Crystal, Case, Method, Remark, ⁶⁷Zn C_Q [MHz]
amorphous form of InGaZnO4, "Zn atom (bonded to 4 O; 2.36 Å from the defect) at interstitial H (charge -1; as a hydroxyl; nearest metals Zn at 2.4 Å, Zn at 2.4 Å, Zn at 2.4 Å, Zn at 2.9 Å and Zn at 3.0 Å)", HSE06 on r²SCAN geometries, "such values missed their lab check; a learned potential made the glass; metals trap two of the electrons, and in HSE06 such forms are almost never as stable as charge +1; includes a lasting rearrangement of the glass; the sign means little, as η is near 1", -20.6